With r2SCAN, we obtain for boron monophosphide (BP) (F-43m, No. 216) (stretched along [110], otherwise unconstrained) (remark: past the first instability in r2SCAN) a smallest boron–phosphorus separation at maximum stress between atoms that were neighbours at zero strain of 1.94 Å and a d_max(B–P) at peak stress over pairs that are neighbors at zero strain of 2.28 Å.